Computed values

At the HSE06+D3(BJ) level, CuO2F6 [P-1] (at 1 GPa) shows a net magnetic moment μ of 0.1 μB per atom.

According to r2SCAN+rVV10, Fe2CuIO6 [R3] has a net magnetic moment μ of 0.0 μB per atom.

At the PBEsol+SOC level, Co8Ru [I4/mmm] shows a net magnetic moment μ of 1.5 μB per atom.

At the LDA level, Sn3Co2Mn [Cmmm] (+1% (100) biaxial strain) shows a net magnetic moment μ of 0.5 μB per atom.

According to HISS, trimanganese silicide [Pm-3n] has a net magnetic moment μ of 3.1 μB per atom.

According to HISS, V2SnWS8 [Pmm2] has a net magnetic moment μ of 0.2 μB per atom.

According to OFR2, PtV [Pm-3m] (at the lattice parameters of VRu) has a net magnetic moment μ of 1.0 μB per atom.

According to rVV10, Li2ReBr2Cl4 [P-1] (remark: not the ground state) has a net magnetic moment μ of 0.3 μB per atom.